At the RPBE level, Al interstitial at the (11-21) twin boundary in WC-type TaN (Γ = 1/0.66 atoms/nm²) (remark: not checked against measurements) shows a most negative segregation energy from an interstitial site in bulk TaN (negative if segregation is favoured) of -5.90 eV.